DFT results

* interstitial H in amorphous InGaZnO4 (cooled at 3 K/ps), charge -1, with H bonded to Zn at 1.76 Å, Zn at 1.88 Å, In at 2.09 Å, and 2.49 Å from the nearest O: r²SCAN (remark: a learned potential made the glass; this method's wavenumbers just missed their lab check) highest harmonic vibrational frequency of H 1187 cm⁻¹, H Bader charge -0.46 e